Simulation summary

compound; case; functional; remark; core-level As 3d binding-energy shift (relative to the perfect crystal) [eV]
zincblende GaAs; Li–Be defect pair (Li(i)–Be(Ga)), charge 0, atom: As with 1 Be at 2.35 Å, 3 Ga at 2.46 to 2.49 Å and 1 Li at 2.68 Å, 2.3 Å from the defect; PBEsol ΔSCF on r²SCAN geometries; "such values missed their lab check; one k-point can split like atoms by about 0.3 eV"; -0.08